Calculations on the reaction O-H* + Ru(EtCp)2 → O-Ru(EtCp)* + EtCpH (Ru(EtCp)2 = bis(ethylcyclopentadienyl)ruthenium) at a full inhibitor layer of (diethylamino)trimethylsilane (bound by SiMe3(NEt2) + H* → SiC3H9* + C4H11N; 2.8 per nm²), less one molecule per cell, on a-SiO$_{2}$ with an OH site density of 4.1 sites/nm² (supercell area 1.45 nm², p$_{gas}$ = 10 Pa) with transition-state theory on rev-vdW-DF2//r²SCAN+rVV10 (remark: not checked against measurements; one patch of a glass that a learned potential made; the slab has a lower form; with estimated vibrations) yield a common logarithm of k$_{des}$ in s⁻¹ for the volatile product at 250 °C of 11.2.